First-principles data

- amorphous InGaZnO_x (In/Ga/Zn molar ratio 1/3/2), In atom (bonded to 5 O; 3.14 Å from the defect) at interstitial H (charge -1; as a hydroxyl; nearest metals Ga at 2.4 Å, Zn at 2.7 Å, Ga at 2.9 Å, In at 3.1 Å and In at 3.2 Å): r2SCAN meta-GGA (remark: not checked against measurements; a learned potential made the glass; metals trap two of the electrons, and in HSE06 such forms are almost never as stable as charge +1; includes a lasting rearrangement of the glass; without the cell's charged background, about 0.2 eV higher per unit of positive charge; with the core hole its sign may differ) In 1s XPS binding energy shift (initial-state approximation) referenced to the mean of all In sites in the defect-free film 0.36 eV, initial-state ΔBE(In 1s) vs. the same atom without the defect 0.13 eV
- Cl⁻ production by DEA to gas-phase Sb(CF$_3$)Cl$_2$ with Sb(CF$_3$)Cl as the neutral fragment: B2GP-PLYP-D3(BJ)//ωB97X-D3(BJ) (remark: not checked against measurements) minimum energy thermochemically required for the reaction at 0 K -0.21 eV